| Crystal | Space group | System | Theory | Remark | Result | lab value |
|---|---|---|---|---|---|---|
| Ti32Ge8Si24B | Cm, monoclinic | no spin | r²SCAN | - | crystallographic density D_x 4.80 g/cm³; energy of cohesion 5.32 eV/atom; electronic DOS g(E_F) 0.274 per eV per atom | - |
| Zn2Ga2O5 | R3m, rhombohedral | Mg interstitial (Mg_i) | the study of a defect (r²SCAN, against HSE06's band edges) | - | defect formation energy (DFE) with E_F at the center of the band gap, under defect-favoring growth conditions 0.47 eV; midgap interstitial formation energy E_form relative to the elemental phase -2.21 eV | - |
| Ti9C2N4 | P-3c1 | (01-14) surface | r²SCAN | - | surface formation energy 2.52 J/m^2 | - |
| Cs2SnAs2Se9 | P21, monoclinic | - | r²SCAN+rVV10 | - | computed E_gap 0.90 eV | Cs2SnAs2Se9 (monoclinic): band gap = 1.45 eV |
| Fe2WO6 | P42/mnm | - | HSE06 | - | largest local moment 4.03 Bohr magnetons; spontaneous magnetization 0.00 T; energy gain of the FM state over the most stable alternative spin configuration -89 meV per magnetic atom | - |
| LaSc5Rh4 | P4/mmm | - | r²SCAN+rVV10 | - | magnetization M 0.00 μB/atom | - |
| Pb5Bi4 | P21/m, monoclinic | - | r²SCAN+rVV10 | - | volume per atom 32.5 Å3/atom | - |
| Mg3IrO6 | R3, rhombohedral | - | r²SCAN | the magnetic order is undecided | magnetization M 0.00 μB/atom | - |
| BaSm2Te4 | Pnma, orthorhombic | - | r²SCAN+rVV10 | - | formation energy from the elements -1.85 eV/atom | - |
| MgHf5N6 | C2/m, monoclinic | temperature: 1600 | PET-MAD | - | difference between the highest and lowest coefficients of linear thermal expansion along the lattice axes over 300–1600 K, from molecular dynamics with a universal machine-learning interatomic potential 0.3 ×10⁻⁶ K⁻¹ | - |
| RbHfF5 | Cmce, orthorhombic | - | HSE06 | - | computed direct gap E_g^dir 9.13 eV | - |
| Zr3N | R-3c, rhombohedral | compare: mixture | LDA | - | V_LDA 17.26 Å3/atom; E_f (LDA) -1.108 eV/atom | - |